{"compound": "gaseous SeH(hmds)", "system": "name: (bis(trimethylsilyl)amido)hydridoselenium", "method": "ωB97M-V without VV10//ωB97X-D3(BJ)", "remark": "not checked against measurements", "mean static electronic polarizability ⟨α⟩ [Å³]": 23.3}
{"compound": "gaseous Y(NEtMe)2(OH)", "system": "name: bis(ethylmethylamido)(hydroxo)yttrium", "method": "ωB97M-V without VV10//ωB97X-D3(BJ)", "remark": "not checked against measurements", "mean static electronic polarizability ⟨α⟩ [Å³]": 20.9}
{"compound": "gaseous Cu(nacnac)(OH2)", "system": "name: aqua(N,N'-dimethyl-2,4-pentanediiminato)copper", "method": "ωB97M-V without VV10//ωB97X-D3(BJ)", "remark": "not checked against measurements", "mean static electronic polarizability ⟨α⟩ [Å³]": 21.4}
{"compound": "gaseous La(OEt)3", "system": "name: triethoxolanthanum", "method": "ωB97M-V without VV10//ωB97X-D3(BJ)", "remark": "not checked against measurements", "mean static electronic polarizability ⟨α⟩ [Å³]": 20.1}
{"compound": "gaseous SnF(hmds)", "system": "name: (bis(trimethylsilyl)amido)fluorotin", "method": "ωB97M-V without VV10//ωB97X-D3(BJ)", "remark": "not checked against measurements", "mean static electronic polarizability ⟨α⟩ [Å³]": 24.9}